r2SCAN gives an O vacancy with added H near the interface of SiO2 on the polar faces of 4H-SiC (a-SiO2, 2.6 Å from interface 1 with the Si-terminated (0001) face of 4H-SiC) (remark: one site in one model; the passivant doesn't stay bonded at the defect; the same calculation in HSE06 missed its lab check) a defect level (+1/0) above E_V of 4H-SiC of 0.88 eV and a defect level (0/-1) above E_V of 4H-SiC of 2.12 eV.